Crystal, Space group, System, Theory, Result
AlFe₁₄Si, "P4/mmm, no. 123", -, DFT-r2SCAN, net spin moment 2.22 μB per atom
Mg3Co2F12, P-421m, -, DFT-r2SCAN, bulk modulus B 76 GPa
Hf₃Te₂, "P4/mnc, no. 128", -, optB86b-vdW, density ρ 10.12 g/cm^3; decomposition energy ΔEd (compound minus competing phases) 24 meV atom⁻¹; N(EF) 0.46 per eV per atom
ordered HgTe₀.₅S₀.₅, "R3m, no. 160", -, r²SCAN+rVV10, density ρ 7.74 g/cm^3; decomposition energy ΔEd (compound minus competing phases) 66 meV atom⁻¹; atomisation energy per atom 1.88 eV per atom; N(EF) 0.05 per eV per atom
ThAl₈CdCu₆O₂₄, "Pm-3, no. 200", -, DFT-r2SCAN, bulk modulus B 232 GPa
Gd3Si2O6Cl5, C2/m, -, DFT-r2SCAN, formation enthalpy -3.05 eV per atom
Zr₆Rb₂O₆N₃, "P6₃/mcm, no. 193", (0001) slab, DFT-r2SCAN, surface formation energy 0.24 J/m2
ZnSrSe₂, "Pnma, no. 62", (1 0 1) slab, DFT-r2SCAN, valence band maximum below the vacuum level 4.85 eV